First-principles data

Ge-substituted AlSb (F-43m, 3.12% Ge occupancy on the Al site, 5.4×10²⁰ cm⁻³), ordered neutral dopants, r2SCAN+rVV10 lattice parameters of the pristine host, spin-orbit coupling neglected / LAK on r²SCAN geometries (remark: not checked against measurements) / share of the conduction band edge on Ge: 3.6 % / spin splitting of the conduction band edge (minority minus majority): 0.025 eV